Simulation summary

## subsurface interstitial H under the ferromagnetic Co(0001) surface, 2.1 H atoms/nm², most stable site up to 2.15 Å deep
BEEF-vdW on rescaled rev-vdW-DF2 geometries results
remark: the same calculation in rev-vdW-DF2 missed its lab check on pure metals
reaction energy ΔE for 1/2 H<sub>2</sub>(g) → absorbed H (ΔE < 0 exothermic): 0.47 eV
E<sub>rel</sub> with respect to H_ads: 0.81 eV

## the gas-phase reaction Ir(allyl)(C2H4)2 → Ir(allyl)(C2H4) + C2H4
PBE0-D3(BJ) results
closest Ir···C distance to the leaving ligand in the undissociated reactant: 2.117 Å
max. Ir-C bond length, leaving ligand in reactant: 2.157 Å
sum of Wiberg-Mayer bond orders to the leaving ligand: 1.12
net Bader charge on the leaving group in the reactant: -0.11 e
electronic dissociation energy with fragments kept at their geometries in the reactant: 265 kJ mol⁻¹

## Hf<sub>0.5</sub>Zr<sub>0.5</sub>O<sub>2</sub>, tetragonal, S.G. P42/nmc, cation sites 9.38% Al and 9.38% P, stress-free, one quasi-random Hf13Zr13Al3P3O64 cell
HSE06 hybrid DFT results
remark: not checked against measurements; the tetragonal cell is distorted, and is tetragonal only on average
shortest pseudocubic lattice parameter: 4.967 Å
median of the three pseudocubic lattice parameters: 5.100 Å
pseudocubic long-axis length: 5.179 Å

## Er in place of Li at the 180° domain wall on (11-20) in R3c LiNbO3, the Y wall, charge +2, defect at (0.25, 0.25, 0.25) of the non-polar parent's rhombohedral cell, one defect per 82 Å² of wall
HSE06 on r²SCAN+rVV10 geometries results
remark: not checked against measurements
DW migration barrier, defect-free, same wall area: 0.219 eV

## CCCC on MnP-type RhSi(011), Si-terminated, in the b < a < c axis setting
rev-vdW-DF2 results
d<sub>min</sub>(C–Si), adsorbate C to surface Si: 1.83 Å
d<sub>min</sub>(C–Rh), adsorbate C to surface Rh: 2.41 Å
longest intra-adsorbate C-C bond length: 1.34 Å

## a-SiCN:H with 21 at.% H (modeled as Si<sub>46</sub>N<sub>32</sub>C<sub>26</sub>H<sub>28</sub>), reaction Si-C + HF → Si-F + H-C of one molecule with one Si-C bond, at one 1.88 Å bond picked as typical, with the attacked Si bonded to 4 C, and the leaving C to 1 H and 3 Si at angles of 92°, 113° and 137° to the bond
PBE0-D3(BJ) on r²SCAN+rVV10 geometries results
remark: the same calculation in r2SCAN+rVV10 missed its lab check on reaction energies; the glass is a bond-switching model; this glass's gap and easiest reactions may be those of defects
energy of the product minus that of the free molecule plus the empty glass: 0.29 eV

## dipolar dissociation (DD) channel e⁻ + RuCl2(OH) → [OH]⁻ + [RuCl2]⁺ + e⁻ (gas phase)
ωB97M-V//ωB97X-D3(BJ) results
remark: not checked against measurements; a ground state's spin is unsure
thermochemical threshold at 0 K: 10.47 eV

## monoclinic HfO<sub>2</sub>, Al dopant on a Hf site, charge -1, no free-carrier scattering, 1e20 defects/cm³, axes a < b < c
PBEsol (partly with r²SCAN force constants) + T-matrix and Boltzmann transport results
remark: the same calculation in r2SCAN missed its lab check on dopants that give free carriers; the defect's scattering is probably a little low; the host's anharmonic force constants fit less well than usual
a-axis phonon thermal conductivity at 300 K: 11.1 W/mK
κ<sub>ph</sub> (∥ b, T = 300 K): 12.7 W/mK
lattice thermal conductivity κ<sub>L</sub> along c* at 300 K: 9.74 W/mK

## a-Si:H with 10 at.% H (H<sub>12</sub>Si<sub>108</sub> model), reaction Si-Si + NH3 → Si-NH2 + H-Si of one molecule with one Si-Si bond, at one 2.33 Å bond picked as typical, with the attacked Si bonded to 4 Si, and the leaving Si to 4 Si at angles of 98°, 99° and 102° to the bond
rev-vdW-DF2 on r²SCAN+rVV10 geometries results
remark: not checked against measurements; a learned potential made the glass; some cells of the glass have a lower form
energy of the pre-reaction complex relative to the gas-phase molecule and the bare glass: -0.11 eV

## gas-phase dissociative ionization e⁻ + Mo(PhEt)(CO) → Mo(PhEt)⁺ + CO + 2 e⁻, PhEt: ethylbenzene
ωB97M-V//ωB97X-D3(BJ) results
remark: not checked against measurements
thermochemical threshold at 0 K: 7.61 eV

## MoCp(CO)2(NO) adsorbed on Mo(111)
rev-vdW-DF2 results
remark: this method missed its lab check
E<sub>ads</sub> (negative if bound): -5.49 eV
E<sub>form</sub> (ref. Mo(s), CH<sub>4</sub>(g), H<sub>2</sub>O(g), NH<sub>3</sub>(g), H<sub>2</sub>(g)): 6.29 eV

## FeSi<sub>2</sub> (space group P4/mmm), random distribution of iron vacancies, 6.2 per 100 lattice sites, or 19% of the Fe sites
DFT (PBEsol) results
mass density: 4.70 g/cm3
volume dilatation referred to a perfect lattice of as many sites (uncertain by no less than 0.5 percentage points): -2.0 %

## amorphous SiO2 with 4.1 OH per nm², loss peak (mostly the umbrella of CH3 bonded to C) in the infrared difference spectrum (after less before, reacting groups only, field normal to the surface, 20 cm-1 line width) of the step O-H* + O-Hf(NEtMe)3* → (O)2Hf(NEtMe)2* + HNEtMe (earlier: Hf(NEtMe)4 binds at O-H and loses NEtMe as HNEtMe), 1.5 nm² cell
r²SCAN+rVV10 results
remark: not checked against measurements; one small patch, and a learned potential made the glass; the product may have lower forms
IR intensity loss per cell (equivalent single line of the same peak height): 14 km/mol

## Cu3Al (space group Pmmn), 0.2 at.% excess Cu, with the a axis shorter than b
RPBE + transition-state theory with r²SCAN vibrations results
remark: the same calculation in r2SCAN missed its lab check on diffusion in compounds; leaves out a mechanism that could be faster; a lower path may exist
activation energy for net-transport (not tracer) diffusion of Cu along the b axis at 300 °C: 1.65 eV
lg D of Cu parallel to b at 100 °C, mass-transport diffusivity rather than tracer diffusivity, D in cm² s⁻¹: -23.2
lg D of Cu parallel to b at 300 °C, mass-transport diffusivity rather than tracer diffusivity, D in cm² s⁻¹: -15.3
lg D of Cu parallel to b at 400 °C, mass-transport diffusivity rather than tracer diffusivity, D in cm² s⁻¹: -13.2

## the first intermediate in the aqueous cleavage of the Si-Si bond of Si(SiH3)(SnH3)(OH)-SiH3 (a cluster model of SiGeSn) by F⁻, 3 further explicit waters, etchant at 1 mol/L, associative path; at this point: adduct
ωB97M-V/SMD//B3LYP-D4 results
Wiberg index of the scissile Si–Si bond to the leaving group: 0.94
IAO charge on the central Si atom: 0.85 e
IAO partial charge of the leaving silicon atom: 0.32 e
Si-F WBO (newly formed bond): 0.39

## Al-doped monoclinic Hf<sub>0.5</sub>Zr<sub>0.5</sub>O<sub>2</sub> (P21/c) with Al on 6.25% of cation sites and charge-compensating vacancies on 1.56% of O sites, stress-free, one quasi-random Hf15Zr15Al2O63 cell
DFT-LDA results
remark: not checked against measurements
one third of the trace of the optical dielectric tensor: 5.02

## Rh on Ti's site in amorphous TiN, mean over sites
RPBE on r²SCAN geometries results
remark: not checked against measurements; a learned potential made the glass
formation energy of the substitutional atom, bulk Rh and Ti references: 2.70 eV

## gas-phase MoCl(CO)4 fragmenting into Mo(CO)4 and atomic chlorine
r²SCAN-D4//ωB97X-D3(BJ) results
remark: not checked against measurements
BDE at 0 K: 3.10 eV

## the aqueous reaction H2O2 + SiH(OH)(GeH3)(SiH3) → H2O + Si(OH)2(GeH3)(SiH3), undissociated molecules at 1 mol/L in pure water, no explicit solvent
LC-ωPBE-D3(BJ)/SMD//B3LYP-D4 results
remark: checked against only a few measurements
Gibbs free energy change for the reaction at 25 °C: -433.3 kJ mol⁻¹

## amorphous In-Ga-Zn-O (In:Ga:Zn = 2:1:1), Ga atom (bonded to 4 O; 2.53 Å from the defect) at interstitial H (charge -1; as a hydroxyl; nearest metals Ga at 2.5 Å, Ga at 2.6 Å, In at 2.8 Å, Ga at 3.1 Å and Ga at 3.1 Å)
LAK on r²SCAN geometries results
remark: such values missed their lab check; a learned potential made the glass; it may ionize in a larger cell; metals trap two of the electrons, and in HSE06 such forms are almost never as stable as charge +1; includes a lasting rearrangement of the glass
C_Q(⁷¹Ga): 26.1 MHz

## Si(100)-(2×1), with one Cl on each dimer atom, after replacing 3.4 Cl per nm² by F, reaction Cl(surface) + HF(g) → F(surface) + HCl(g), 1.18 nm² cell
RPBE//r²SCAN+rVV10 results
remark: r2SCAN+rVV10 missed its lab check on metals
integral reaction energy at this coverage, averaged from zero coverage: -0.26 eV
mean energy change of the reaction on going from 1.7 nm⁻² to this coverage: -0.25 eV

## bare C54-TiSi2(001), surface Ti atom (bonded to H and 8 Si; level with the adsorbate-free surface's top heavy atom) beside intact adsorbed AlEt3, coverage 0.64 per nm²
RPBE ΔSCF on r²SCAN+rVV10 geometries results
remark: its lab check passed, but had no case like this; the thin slab distorts; the surface is metastable, as it has a lower form; its calibration, in a metal, may not carry over
titanium 2p3/2 electron binding energy below the Fermi level after calibration against a single experimental peak: 453.85 eV

## C<sub>2</sub>H<sub>2</sub>* dissociation to 2 CH* on the Al/Rh termination of RhAl(110)
harmonic transition-state theory on rev-vdW-DF2 results
remark: this method missed its lab check on barriers
log10 of the forward rate coefficient in s⁻¹ at 200 °C: -7.7
log10 of the forward rate coefficient in s⁻¹ at 300 °C: -4.0
log10 of the forward rate coefficient in s⁻¹ at 400 °C: -1.5
log10 of the reverse rate constant in s⁻¹ at 300 °C, per site at unit coverages: 7.4
base-10 logarithm of the reactive sticking coefficient at 300 °C: -0.7

## gaseous Fe(dmae)2, dmae: 2-dimethylaminoethoxo
PBE0-D3(BJ) results
remark: a ground state's spin is unsure
permanent dipole moment: 3.26 D
HOMO energy, E<sub>HOMO</sub>: -5.03 eV
computed ΔE<sub>HOMO</sub>-LUMO: 4.71 eV
zero-point vibrational correction: 758.5 kJ mol⁻¹
standard-state entropy at 298 K: 536 J/(mol K)
harmonic wavenumber of the strongest infrared band: 1154 1/cm

## amorphous Si<sub>2</sub>N<sub>2</sub>O surface model with NH<sub>2</sub>, OH and NH groups at respective areal densities of 1.7, 3.4 and 3.4 nm⁻², reaction N-H* + PH3 → N-PH2* + H2, 1.18 nm² cell
r²SCAN+rVV10 results
remark: one patch of a glass that a learned potential made; the slab has a lower form
Bader charge of the reacting N atom at the transition state: -1.58 e
Bader charge of the reacting P atom at the transition state: 1.56 e

## MgO (space group Fm-3m), Sn on Mg's site, charge 0, atom: Sn with 6 O at 2.30 to 2.31 Å, part of the defect
HSE06 ΔSCF on r²SCAN geometries results
remark: such values missed their lab check, which had only other elements
Sn 3d binding energy minus that of tin substituting for magnesium in charge state +2: -2.70 eV

## aqueous-phase hydrolysis of the Si-Sn linkage by water in the SiH<sub>3</sub>-SnH<sub>3</sub> cluster representing SiGeSn, 3 further explicit waters, in pure water, direct path with no adduct
ωB97M-V/C-PCM//B3LYP-D4 results
remark: this method missed its lab check
free energy of the pre-reaction complex with respect to the isolated reactants at 25 °C: 33.7 kJ mol⁻¹
ΔG‡(TS1) from separated reactants for Si–O formation, Si–Sn cleavage and H transfer at 25 °C: 77.9 kJ mol⁻¹
Gibbs free energy change from the separated reactants to the bond-cleaved intermediate bearing a new group on the central atom at 25 °C: 66.0 kJ mol⁻¹
ΔG(TS2, 2 H transfers) vs. separated reactants at 25 °C: 70.5 kJ mol⁻¹
ΔG of the product complex vs. separated reactants (25 °C): -29.5 kJ mol⁻¹

## ScI<sub>2</sub>⁻ formation through loss of neutral OH in DEA to gaseous ScI<sub>2</sub>(OH)
r²SCAN-D4//ωB97X-D3(BJ) results
remark: not checked against measurements
thermochemical threshold at 0 K: 3.80 eV

## AlAs, vanadium dopant on an Al site
DD-RSH-CAM results
remark: this method missed its lab check on levels
full width at half maximum of the emission band at 300 K for hole capture at charge -1: 0.28 eV

## clean Ir(111) surface, Si atom (in C3H9Si; bonded to 3 C, and to Ir of the surface) of reacted SiMe3Cl (split into C3H9Si (on Ir) and Cl (on Ir)), coverage 0.98 per nm²
PBEsol ΔSCF on r²SCAN+rVV10 geometries results
remark: its lab check passed, but had no case like this; other products may be lower
silicon 2p3/2 electron binding energy below the Fermi level after calibration against a single experimental peak: 98.92 eV

## Si adatom layer on Si-terminated TaSi<sub>2</sub>(10-12), 1.53 nm² cell
optB88-vdW//rev-vdW-DF2 results
remark: not checked against measurements; lies above a mixture of thinner and denser layers in rev-vdW-DF2
average formation energy per adsorbate at a coverage of 2.0 nm⁻², relative to gas-phase SiH<sub>4</sub> and H<sub>2</sub>: -0.21 eV

## Si<sub>0.5</sub>Ge<sub>0.5</sub>(100)-(2×1) with the dangling bond of each dimer atom saturated by one H, reaction Si-H* + PH3 → Si-PH2* + H2, 1.22 nm² cell, gas at 10 Pa
transition-state theory on rev-vdW-DF2//r²SCAN+rVV10 results
remark: this method missed its lab check on sticking probabilities; one random arrangement of the alloy; with estimated vibrations
log10[k(250 °C)/s⁻¹] for the adsorbed precursor state reacting: -7.5